{"formula": "GeSiC₂", "sg": "P6̄m2", "case": "+1% uniaxial strain along [11-20]", "xc": "rev-vdW-DF2", "remark": "without LO-TO splitting", "top optical phonon [cm-1]": 904}
{"formula": "rock salt magnesium selenide", "xc": "r2SCAN meta-GGA", "theoretical band gap [eV]": 2.45, "measured": "MgSe (zinc blende, F-43m): band gap 4.05 eV (300 K)"}
{"formula": "CaRu₂GeAs", "sg": "I4mm", "xc": "r2SCAN meta-GGA", "density of states within about 0.2 eV of the Fermi level [states/eV per atom]": 0.512}
{"formula": "Ga₅AlSb₆", "sg": "P3m1", "xc": "DFT-LDA", "theoretical band gap [eV]": 0.19}
{"formula": "YBaCuFeO₅", "sg": "P4mm", "case": "+1% uniaxial strain along [001]", "xc": "DFT (PBEsol)", "remark": "not the ground state", "volume [Å³/atom]": 12.4}
{"formula": "ZnAlAsS", "sg": "R3m", "xc": "WC", "mean electron mass [m_e]": 0.16}
{"formula": "Te₂AsPSe", "sg": "C2/m", "xc": "r2SCAN+D3(BJ)", "mean electron mass [m_e]": 0.12}
{"formula": "SrGa2", "sg": "I41/amd", "xc": "HSEsol", "theoretical band gap [eV]": 0.00}
{"formula": "FeCo₂Sn₄", "sg": "I4/mmm", "xc": "PBEsol+DMFT", "largest lasting moment of a d shell in the paramagnet [μB]": 1.005, "largest instantaneous moment of a d shell [μB]": 1.886, "mass enhancement of the quasiparticles": 2.046}
{"formula": "K₂ZrWO₆", "sg": "Fm3̄m", "xc": "MS-B86bl", "remark": "doubtful", "hole mass (harmonic mean over directions) [m_e]": 1.621}
{"formula": "HfTaTi2N4", "sg": "Cmmm", "xc": "DFT-LDA", "density of states within about 0.2 eV of the Fermi level [states/eV per atom]": 0.405}
{"formula": "InGa₃AlAs₅", "sg": "R3m", "xc": "AK13", "mean electron mass [m_e]": 0.09}